DFT results

## gas-phase dissociative ionization e⁻ + Zr(NH2)(NMe2)2 → Zr(NH2)(NMe2) + NMe2⁺ + 2 e⁻
r2SCAN-D4//ωB97X-D3(BJ) results
remark: not checked against measurements; a ground state's spin is unsure; the ion is taken intact, though it has a lower isomer
thermochemical threshold energy at 0 K: 12.45 eV

## MgAl2O4 spinel (Fd-3m, no. 227), Mg-site Mo (Mo_Mg)
hybrid DFT (HSE06) results
distance from the Mo atom to its nearest neighbour, O (charge -2): 1.98 Å
displacement of the Mo atom from the lattice site (charge -2): 0.48 Å

## gaseous FeCpCl(CO)⁺, quartet, cation of: carbonylchloro(cyclopentadienyl)iron
B2GP-PLYP-D3(BJ)//ωB97X-D3(BJ) results
remark: spin-contaminated
electronic energy of the doublet relative to the quartet: 0.00 eV
electronic energy of the sextet relative to the quartet: 0.21 eV

## amorphous phase of InGaZnO4 (3 K/ps quench), Ga atom (bonded to 4 O; 2.85 Å from the defect) at interstitial H (charge -1; as H on metal; nearest metals Ga at 1.6 Å, Zn at 2.0 Å, Ga at 2.7 Å, Ga at 2.8 Å and Zn at 3.0 Å)
LAK on r2SCAN geometries results
remark: such values missed their lab check; a learned potential made the glass; usually not the lowest form at this charge
quadrupole coupling C_Q of ⁷¹Ga: 24.6 MHz

## amorphous MoO3 with 4.1 OH/nm² (model of the native oxide on Mo), full inhibitor layer of butanal (bound by butanal → C4H8O*), 1.46 nm² cell, 4.8 molecules per nm²
HSE06-D3(BJ)//r2SCAN+rVV10 results
remark: r2SCAN+rVV10 missed its lab check on layers' densities and losses; one patch of a glass that a learned potential made; some protons have moved; this layer may not form
mean reaction energy per molecule: -0.55 eV
reaction energy of putting back the most weakly held molecule: -0.33 eV

## perovskite SrTiO3:Hf (1 Hf_Ti per 4 f.u.), (001) film at +2% biaxial strain, space group P1, pseudocubic axes a ≤ b, single domain at 0 K and fixed strain
r2SCAN+rVV10 with PBEsol's Born charges and ε∞ results
remark: this method missed its lab check; for one orientation of the dopants; seems to include a switch that may be irreversible; the cell is polar, so this may be a frozen ferroelectric's response; r2SCAN+rVV10 missed a lab check of how strain shifts anatase's soft mode; omits the quantum motion that keeps real SrTiO3 non-polar
polarization induced by 1 MV/cm (normal to the film, in the softer sense): 20.00 μC/cm²
energy density stored at 1 MV/cm (normal to the film, in the softer sense): 2.51 J/cm³

## the gas-phase reaction Ag(hfac)(NH3) → Ag(hfac) + NH3, hfac: hexafluoroacetylacetonato
PBE0-D3(BJ) results
remark: not checked against measurements
bond dissociation enthalpy at 298 K: 106.3 kJ/mol
reaction entropy at 298 K and 1 bar: 124 J/(mol K)

## CH2CCCHCH2CHC on the (111) surface of iridium
r2SCAN+rVV10//rev-vdW-DF2 results
remark: the same calculation in rev-vdW-DF2 missed its lab check
formation energy (against CH4(g) and H2(g)): 6.60 eV

## dissociation of SO(OH)2 into SO2(OH) and H in the gas phase, parent molecule: sulfurous acid
PBE0-D3(BJ)//ωB97X-D3(BJ) results
remark: not checked against measurements
bond dissociation energy at 0 K: 3.54 eV

## tetragonal (P42/nmc) HfO2 with Ti on 6.25% of the cation sites, clamped to the polar phase's (001) plane at -2% biaxial strain, in its own lowest orientation, one quasi-random Hf30Ti2O64 cell
DFT (PBEsol) results
remark: not checked against measurements; the tetragonal cell is distorted, and is tetragonal only on average
mean optical permittivity: 5.20

## clean Ge(100)-p(2×2) with buckled dimers, F atom (bonded to Ge of the surface; F-surface Ge 1.77 Å) of reacted XeF2 (split into Xe (with no bond to the surface) and 2 × F (on Ge)), coverage 0.78 per nm²
HSE06 ΔSCF on r2SCAN+rVV10 geometries results
remark: not checked against measurements; other products may be lower
core-level F 1s binding-energy shift (relative to F bonded to Xe in gaseous XeF2): -2.87 eV

## O vacancy with added F near the interface of SiO2 on the polar faces of GaN, 0.7 Å into the amorphous SiO2 from interface 1, the Ga face, (0001), of GaN against SiO2
hybrid DFT (HSE06) results
remark: one site in one model; shallow levels aren't counted
stable charge with the Fermi level at the VBM of GaN: 1 e
stable charge with the Fermi level at the CBM of GaN: 0.00 e

## intrinsic fault in the (111) stacking of a random fcc Ag0.75Zn0.25 alloy, without segregation
DFT (r2SCAN) results
remark: this method missed its lab check
fault energy: 0.7 mJ/m²

## one Co atom on free-standing pristine graphene, at 2% biaxial tension
HSE06+rVV10 on r2SCAN+rVV10 geometries results
remark: not checked against measurements; assumes that the spin changes freely
barrier to pass through the sheet from where it lands: 7.26 eV

## gas-phase dissociative electron attachment e⁻ + Zr(NMe2)(OH)2 → Zr(OH)2⁻ + NMe2
r2SCAN-D4//ωB97X-D3(BJ) results
remark: not checked against measurements
thermochemical threshold energy at 0 K: 3.46 eV

## single Ar atom on a pristine freestanding 1H-MoSe2 monolayer
rev-vdW-DF2 on r2SCAN+rVV10 geometries results
remark: r2SCAN+rVV10 missed its lab check on the few such cases measured; partly strain, at r2SCAN+rVV10's lattice constant
energy relative to the free gas (at the transition state for passing through): 10.48 eV
barrier to pass through the sheet from its physisorption well: 10.57 eV